DFT results

Within PBEsol, Cd2Be2STe3 (space group P3m1) is found to have an average electron effective mass of 0.16 mₑ.
Within r2SCAN, La₃Y₂LuSb₃Bi₃ (space group No. 8) is found to have an a of 7.868 angstrom, a cell length b of 13.63 angstrom, a lattice parameter c of 7.848 angstrom, a volumetric mass density of 7.378 g/cm³, a nearest-neighbor distance averaged over all atoms of 3.155 angstrom and an interaxial angle β in the conventional cell of 109.5 deg.
Within r2SCAN, niobium vanadium ruthenium carbide (NbVRuC) (space group No. 187) is found to have a volumetric mass density of 8.489 g/cm³, a nearest-neighbor distance averaged over all atoms of 2.231 angstrom, an a of 2.962 angstrom, a lattice parameter c of 13.23 angstrom and a ⟨d⟩ from the V site to its 3 NNs of 2.020 angstrom.
LiCuZnSnS₂Se₂ (space group No. 1) was studied in TASK, where its hole effective mass m_h* harmonically averaged over directions equals 0.699 mₑ.